{"formula": "monoclinic InGaNSb", "sg": "#11", "xc": "PBEsol", "mean distance from the N site to its 5 nearest neighbours [Å]": 2.250}
{"formula": "monoclinic InGa3NSb3", "sg": "#8", "xc": "r2SCAN", "mean distance from the N site to its 5 nearest neighbours [Å]": 2.436}